DFT-HSE06 gives polar orthorhombic (Pca21) ZrO2 with Cr on 18.8% of the cation sites and compensating vacancies on 4.69% of the O sites (stress-free, Zr26Cr6O61 SQS supercell, one configuration) (remark: not checked against measurements; the polar phase is strongly distorted) a theoretical energy band gap (counting any defect levels) of 3.90 eV.
HSE06 on r2SCAN+rVV10 geometries predicts that polar orthorhombic (Pca21) HfO2 with Ti on 3.12% of the cation sites (stress-free, one quasi-random Hf31TiO64 cell, uniform polarization reversal through the tetragonal structure) has a theoretical energy band gap (at the transition state) of 5.09 eV.
HSE06 on r2SCAN+rVV10 geometries gives orthorhombic calcium zirconate a theoretical energy band gap of 5.68 eV.
HSE06 on r2SCAN+rVV10 geometries gives monoclinic Hf0.5Zr0.5O2, space group P21/c (epitaxially strained to the (001) plane of the polar phase at +2% biaxial strain, in its own lowest-energy orientation, single Hf16Zr16O64 SQS) (remark: not checked against measurements) a theoretical energy band gap of 5.40 eV.
HSE06 on r2SCAN+rVV10 geometries predicts that polar orthorhombic (Pca21) Hf0.5Zr0.5O2 with Fe on 18.8% of the cation sites and compensating vacancies on 4.69% of the O sites (stress-free, Hf13Zr13Fe6O61 SQS supercell, one configuration) (remark: not checked against measurements) has a theoretical energy band gap (counting any defect levels) of 3.33 eV.
HSE06 on r2SCAN+rVV10 geometries predicts that Pca2₁ ZrO2 with 6.25% Ce on the cation sites (biaxially strained (-2%) (001) film, single Zr30Ce2O64 SQS, coherent polarization reversal by exchange of the polar and nonpolar spacer layers) has a theoretical energy band gap (at the transition state) of 4.21 eV.
HSE06 on r2SCAN+rVV10 geometries gives polar orthorhombic (Pca21) ZrO2 with Al on 6.25% of the cation sites and compensating vacancies on 1.56% of the O sites (clamped to the polar phase's (111) plane at 0% biaxial strain, in its own lowest orientation, one quasi-random Zr30Al2O63 cell) (remark: not checked against measurements) a theoretical energy band gap (counting any defect levels) of 5.16 eV.
DD-PBE0 on r2SCAN+rVV10 geometries gives a (001)-oriented TiO2/SnO2 superlattice in the rutile structure (sublayers of 2 and 2 cation planes, respectively, stress-free P-421m structure) (remark: not checked against measurements) a theoretical energy band gap of 3.43 eV.